Calculated properties

Q: What does mBEEF give for a neutral S vacancy in Sc2InS4 [I41/amd] (28-atom cell, from the pure elements) (remark: doubtful: it includes the strain energy of another functional's geometry)?
A: The energy of formation is 2.59 eV.

Q: What does mBEEF give for the neutral Asᵢ defect in Al₂AsBi [I4̄2d, #122] (32-atom supercell, referenced to the pure elements) (remark: doubtful: it includes the strain energy of another functional's geometry)?
A: The energy of formation is 2.57 eV.

Task: estimate the DFT-r2SCAN result for the neutral V(Ge) defect (next to 5 Ge, 2 Nb and 3 Ti) in NbTi₃Ge₅Si₃ [P2, #3] (36-atom supercell, referenced to the pure elements).
Answer: energy of formation 1.48 eV

Task: estimate the PET-OMat-S (machine-learned potential) result for a neutral Ni vacancy (site 2 of 3) in Mg2LaNi9 [R-3m] (36-atom cell, from the pure elements).
Answer: energy of formation 0.49 eV

Q: What does r²SCAN+rVV10 give for a neutral P interstitial in InGa4P3As2 [I-4m2] (30-atom cell, from the pure elements)?
A: The energy of formation is 3.39 eV.

Task: estimate the DFT-HSE06 result for the neutral V(Pd) defect in Cu₅Pd₂Rh [I4/mmm, #139] (32-atom supercell, referenced to the pure elements) (remark: doubtful: it includes the strain energy of another functional's geometry).
Answer: energy of formation 1.32 eV

Task: estimate the DFT-HSE06 result for the neutral V(N) defect in RhSr₃N₃ [P6₃/m, #176] (28-atom supercell, referenced to the pure elements) (remark: doubtful: it includes the strain energy of another functional's geometry).
Answer: energy of formation 0.85 eV

Task: estimate the DFT-PBEsol result for the neutral S(Ni) defect in Ni₄CoFeS₈ [I4̄m2, #119] (28-atom supercell, referenced to the pure elements).
Answer: energy of formation 2.66 eV

Task: estimate the DFT-PBEsol result for the neutral V(Ti) defect (site 2 of 2) in Ti₂HfN₃ [P1̄, #2] (24-atom supercell, referenced to the pure elements).
Answer: energy of formation 3.63 eV

Q: What does DFT-PBEsol give for the neutral C(N) defect (next to 2 Hf and 4 Nb) in Nb₃HfC₂N₂ [Cm, #8] (32-atom supercell, referenced to the pure elements)?
A: The energy of formation is 1.74 eV.

Task: estimate the r²SCAN+SOC result for the neutral V(C) defect (next to 1 Nb, 1 Ta and 4 Ti) in ordered TiTa₀.₅Nb₀.₅C₂ [I4/mmm, #139] (32-atom supercell, referenced to the pure elements).
Answer: energy of formation 0.91 eV

Task: estimate the DFT-PBEsol result for the neutral V(Cs) defect in IrAgCs₂Cl₆ [Fm3̄m, #225] (30-atom supercell, referenced to the pure elements).
Answer: energy of formation 4.33 eV

Q: What does DFT (LDA) give for a neutral Ga vacancy (site 1 of 2) in MgGa3 [I4/mmm] (36-atom cell, Mg-rich) (remark: doubtful: it includes the strain energy of another functional's geometry)?
A: The energy of formation is 0.28 eV.

Task: estimate the DFT-r2SCAN result for the neutral Pbᵢ defect in Pb₂Pd₃Se₂ [R3̄m, #166] (28-atom supercell, referenced to the pure elements).
Answer: energy of formation 1.99 eV

Q: What does DFT-r2SCAN give for the neutral V(Se) defect (site 3 of 4) in a sheet of ReNb₃Se₈ (36-atom supercell, referenced to the pure elements) (remark: doubtful: it includes the strain energy of another functional's geometry)?
A: The energy of formation is 2.69 eV.

Q: What does PET-MAD-S 1.6 (machine-learned potential) give for the neutral V(As) defect (site 2 of 3) in Ga₂In₄As₅Sb [P2, #3] (24-atom supercell, referenced to the pure elements)?
A: The energy of formation is 2.70 eV.

Q: What does DFT-r2SCAN give for a neutral N interstitial in Fe2CoGa [P4/mmm] (32-atom cell, from the pure elements)?
A: The energy of formation is 0.78 eV.

Q: What does SCAN give for the neutral V(La) defect in Ag₄LaMg₈ [I4/mmm, #139] (52-atom supercell, referenced to the pure elements) (remark: doubtful: it includes the strain energy of another functional's geometry)?
A: The energy of formation is 2.38 eV.

Task: estimate the AM05 result for the neutral V(In) defect (site 2 of 4) in ordered In₀.₅Ga₀.₂₅Al₀.₂₅P [Pm, #6] (32-atom supercell, referenced to the pure elements) (remark: doubtful: it includes the strain energy of another functional's geometry).
Answer: energy of formation 4.03 eV

Q: What does DFT-r2SCAN give for a neutral Sb interstitial in CsKAgSb [P21/m] (32-atom cell, from the pure elements)?
A: The energy of formation is 1.10 eV.

Task: estimate the DFT-PBEsol result for the neutral Cu(Al) defect (10-fold site) in Al₈Cu₄Yb [Immm, #71] (26-atom supercell, referenced to the pure elements) (remark: doubtful: it relaxed to a cell whose proportions differ from the given one's by over 8%).
Answer: energy of formation -0.40 eV

Task: estimate the PET-MAD-S 1.6 (machine-learned potential) result for the neutral Hᵢ defect in ordered W₀.₂₅Mo₀.₇₅ [Pm3̄n, #223] (tungsten-rich, 32 atoms/cell).
Answer: energy of formation 0.43 eV

Q: What does DFT-PBEsol give for a neutral Nb vacancy in NbV2Ga2 [C2/m] (30-atom cell, from the pure elements)?
A: The energy of formation is 2.44 eV.

Task: estimate the PET-OMat-S (machine-learned potential) result for a neutral Ga-on-Bi antisite in SrGaBi [Pnma] (24-atom cell, from the pure elements).
Answer: energy of formation 1.07 eV

Task: estimate the DFT-HSE06 result for the neutral Mg(Ca) defect in RhMg₂Ca [Pnma, #62] (32-atom supercell, referenced to the pure elements) (remark: doubtful: it includes the strain energy of another functional's geometry).
Answer: energy of formation 0.32 eV

Q: What does SevenNet-0 (machine-learned potential) give for the neutral V(Co) defect (next to 5 Co, 2 Ni and 6 Ti) in NiCo₆Ti₅ [C2/m, #12] (24-atom supercell, referenced to the pure elements)?
A: The energy of formation is 0.38 eV.

Task: estimate the DFT-PBEsol result for the neutral V(Sn) defect (site 2 of 4) in Sn₇Y₃ [Cmmm, #65] (yttrium-rich, 30 atoms/cell).
Answer: energy of formation 0.95 eV

Task: estimate the DFT-r2SCAN result for the neutral Ru(Ta) defect in Ru₅Ta [C2/c, #15] (ruthenium-rich, 36 atoms/cell).
Answer: energy of formation 0.38 eV

Q: What does DFT (LDA) give for a neutral vanadium-on-Cr antisite defect in AlCr₄V [F4̄3m, #216] (24-atom supercell, referenced to the pure elements)?
A: The energy of formation is 0.04 eV.

Q: What does DFT-HSE06 give for a neutral H interstitial in BaCaZnIn [F-43m] (32-atom cell, from the pure elements) (remark: doubtful: it includes the strain energy of another functional's geometry)?
A: The energy of formation is -0.20 eV.

Task: estimate the SevenNet-0 (machine-learned potential) result for the neutral V(I) defect in Bi₂LaO₄I [P4/mmm, #123] (32-atom supercell, referenced to the pure elements).
Answer: energy of formation 1.23 eV

Task: estimate the HSE06+D3(BJ) result for the neutral Oᵢ defect in CaH₂O₂ [P3̄m1, #164] (45-atom supercell, referenced to the pure elements) (remark: doubtful: it includes the strain energy of another functional's geometry).
Answer: energy of formation 1.14 eV